We ran N12 on a neutral vacant tin site in SnGe3 (Pmm2, no. 25) (32-atom supercell, Sn-rich conditions) (remark: doubtful: it includes the strain energy of another functional's geometry) and found that its ΔEf is 1.94 eV. We ran DFT-r2SCAN on a neutral vacant oxygen site (3-fold site) in VNiO4 (C2/c, no. 15) (relative to the pure elements, supercell of 36 atoms) (remark: doubtful: it includes the strain energy of another functional's geometry) and found that its ΔEf is 0.56 eV. When a neutral vacant cadmium site in Cd2MgSSe2 (Immm, no. 71) (relative to the pure elements, supercell of 30 atoms) is calculated with WC (remark: doubtful: it includes the strain energy of another functional's geometry), the ΔEf is 2.40 eV. We ran DFT-PBEsol on a neutral Y-on-Pt antisite in YRhPt (Imma) (36-atom cell, from the pure elements) (remark: doubtful: it relaxed to a cell whose proportions differ from the given one's by over 8%) and found that its ΔEf is 1.89 eV. When a neutral vacant zirconium site (next to 2 O) in Zr6CO (R32, no. 155) (relative to the pure elements, supercell of 32 atoms) is calculated with DFT-PBEsol, the ΔEf is 2.87 eV. We ran PET-OMat-S (machine-learned potential) on a neutral Pt vacancy (site 3 of 5) in FePt12In3 (P4/mmm) (32-atom cell, from the pure elements) and found that its ΔEf is 1.03 eV. We ran DFT (LDA) on a neutral O vacancy (next to 1 Sb and 2 Y) in Y2BiSbO8 (Cmmm) (24-atom cell, from the pure elements) (remark: doubtful: the cell isn't fully relaxed) and found that its ΔEf is 2.57 eV. We ran MACE-MPA-0 (machine-learned potential) on a neutral iridium-on-zirconium antisite defect in PdIr2Zr (P4/mmm, no. 123) (relative to the pure elements, supercell of 32 atoms) and found that its ΔEf is 3.91 eV. When a neutral Cu interstitial in CdHgSeTe (P3m1) (48-atom cell, from the pure elements) is calculated with DFT-HSE06 (remark: doubtful: it includes the strain energy of another functional's geometry), the ΔEf is 1.05 eV. We ran vdW-DF2 on neutral interstitial hydrogen in GaInBP3 (Cm, no. 8) (relative to the pure elements, supercell of 36 atoms) (remark: doubtful: it includes the strain energy of another functional's geometry) and found that its ΔEf is 0.82 eV. We ran PBEsol+D3 on a neutral vacant oxygen site (site 3 of 4) in Lu2Si2O7 (P41212, no. 92) (relative to the pure elements, supercell of 44 atoms) (remark: doubtful: it includes the strain energy of another functional's geometry) and found that its ΔEf is 5.78 eV. When a neutral hafnium-on-titanium antisite defect (site 1 of 2) in Ti3HfO8 (Immm, no. 71) (relative to the pure elements, supercell of 36 atoms) is calculated with DFT-PBEsol, the ΔEf is -0.88 eV. When a neutral gallium-on-lanthanum antisite defect in Ga2Zr2La (I4/mmm, no. 139) (relative to the pure elements, supercell of 25 atoms) is calculated with DFT-HSE06 (remark: doubtful: it includes the strain energy of another functional's geometry), the ΔEf is 3.28 eV. When a neutral vacant oxygen site (site 1 of 4) in CuMg7O8 (P4/mmm, no. 123) (relative to the pure elements, supercell of 64 atoms) is calculated with MACE-MPA-0 (machine-learned potential), the ΔEf is 5.20 eV. We ran optB88-vdW on a neutral Se vacancy (site 4 of 4) in TiZr2TaSe8 (C2/m) (24-atom cell, from the pure elements) (remark: doubtful: it includes the strain energy of another functional's geometry) and found that its ΔEf is 3.35 eV. When a neutral germanium-on-tin antisite defect in Sn2Si4C5Ge (P2, no. 3) (relative to the pure elements, supercell of 24 atoms) is calculated with DFT-HSE06, the ΔEf is -0.86 eV. When a neutral Mo vacancy (next to 12 Fe, 1 Mo and 3 Ru) in Mo3RuFe8 (P3m1) (36-atom cell, from the pure elements) is calculated with PET-OMat-S (machine-learned potential), the ΔEf is 3.42 eV. When a neutral vacant nitrogen site in Al2Ga2NP3 (R3m, no. 160) (relative to the pure elements, supercell of 32 atoms) is calculated with DFT (LDA) (remark: doubtful: it includes the strain energy of another functional's geometry), the ΔEf is 2.69 eV. We ran DFT-PBEsol on a neutral vacant aluminum site (6-fold site) in Al2NiO4 (Imma, no. 74) (relative to the pure elements, supercell of 28 atoms) (remark: doubtful: two programs disagree under PBEsol) and found that its ΔEf is 8.00 eV. We ran r2SCAN+rVV10 on a neutral Al vacancy in AlSnS2 (R-3m) (28-atom cell, from the pure elements) (remark: doubtful: it includes the strain energy of another functional's geometry) and found that its ΔEf is 3.52 eV. We ran DFT-HSE06 on a neutral vacant titanium site in half-Heusler PdTiGe (relative to the pure elements, supercell of 48 atoms) (remark: doubtful: it includes the strain energy of another functional's geometry) and found that its ΔEf is 4.28 eV. When a neutral Pd vacancy in Ta2PdSe6 (C2/m) (45-atom cell, from the pure elements) is calculated with r2SCAN-L (remark: doubtful: it includes the strain energy of another functional's geometry), the ΔEf is 1.91 eV. We ran PET-OMAD-S (machine-learned potential) on a neutral platinum-on-selenium antisite defect (site 5 of 6) in PtZrHfSe6 (P3m1, no. 156) (relative to the pure elements, supercell of 36 atoms) (remark: doubtful: it includes the strain energy of another functional's geometry) and found that its ΔEf is 1.94 eV. We ran DFT (LDA) on a neutral vacant sulfur site in a sheet of AlSCl (relative to the pure elements, supercell of 36 atoms) (remark: doubtful: it includes the strain energy of another functional's geometry) and found that its ΔEf is 4.34 eV.